{"formula": "tetragonal Fr3Hg2F7", "sg": "I4/mmm, #139", "xc": "DFT (r2SCAN)", "field gradient Vzz (Hg) [×10²¹ V/m²]": -6.85, "field gradient's asymmetry (Hg)": 0.00, "quadrupole coupling size (Hg) [MHz]": 64.1, "highest NQR line (Hg) [MHz]": 32.1}
{"formula": "triclinic Sr4Zr3TiO12", "sg": "P-1, #2", "case": "Nb dopant on a Ti site (Nb_Ti), in the growth that favours it most", "xc": "r2SCAN with HSE06 band edges", "remark": "further charges may be stable", "formation energy with Fermi level in mid gap [eV]": -1.75}
{"formula": "Cu2Cr3TiSe8", "sg": "R-3m", "xc": "r2SCAN+SOC", "magnetic anisotropy constant [MJ/m³]": 0.052, "magnetic anisotropy energy [meV per magnetic atom]": 0.031}
{"formula": "tetragonal VPd6Te", "sg": "P4/mmm, #123", "xc": "r2SCAN+SOC", "orbital moments (spins along c, V) [μB]": 0.017, "orbital moments (spins along a, V) [μB]": 0.022, "orbital moments (spins along a, Te) [μB]": 0.007}
{"formula": "tetragonal SrNi2Sn2O7", "sg": "I4/mmm, #139", "xc": "DFT (r2SCAN)", "magnon bandwidth [meV]": 93, "slowest magnon speed [km/s]": 2.7}
{"formula": "Cu3VTeS3", "sg": "R3m", "case": "electrons", "xc": "HSE06+SOC", "Seebeck coefficient at 300 K (doping 1e+18 per cm³) [μV/K]": -699, "Seebeck coefficient at 300 K (doping 1e+19 per cm³) [μV/K]": -501, "Seebeck coefficient at 300 K (doping 1e+20 per cm³) [μV/K]": -307, "Seebeck coefficient at 300 K (doping 1e+21 per cm³) [μV/K]": -135}
{"formula": "Mg2Ir2Sn", "sg": "C2/c", "xc": "DFT (r2SCAN)", "field gradient Vzz (Ir) [×10²¹ V/m²]": -20.4, "field gradient's asymmetry (Ir)": 0.26}
{"formula": "ScIr3B4", "sg": "P63/m", "xc": "DFT (r2SCAN)", "field gradient Vzz (Ir) [×10²¹ V/m²]": 16.1, "field gradient's asymmetry (Ir)": 0.67, "quadrupole coupling size (Ir) [MHz]": 318, "highest NQR line (Ir) [MHz]": 171}